First-principles data

DD-RSH-CAM gives interstitial H in Al2SbAs [P-4m2] (an ordered alloy) a distance from the H atom to its nearest neighbour, As (charge +1) of 1.55 Å and a distance from the H atom to its nearest neighbour, Al (charge -1) of 1.78 Å.